Simulation summary

LDA run on W3MoS7Te in Cm, two-dimensional crystal, thickness of 2 layers finished: calculated direct gap E_g,dir = 1.239 eV
GGA-PBEsol run on ZnHg3Cd4Te8 in C2 finished: theoretical density = 6.623 g/cm^3, mean nearest-neighbour distance = 2.756 Å, a = 9.124 Å, b = 12.88 Å, unit-cell parameter c = 9.122 Å, angle β between the conventional lattice vectors a and c = 90.00 °
PET-OMat-S+D3(BJ) (machine-learned potential) run on ordered Ge1.5Si1.5N4 in Cc finished: K_0 = 193 GPa
GGA-PBEsol run on TaNbO5 in Pmn21, (100) surface plane, 7.7 Å thick film finished: electron affinity χ = 4.06 eV